Computed values

When nitratine (NaNO3) (R-3c) (+2.25% shear strain between [0001] and [11-20]) is calculated with DFT-PBEsol, the elastic strain energy is 0.308 meV per atom and the τ_shear is 0.321 GPa.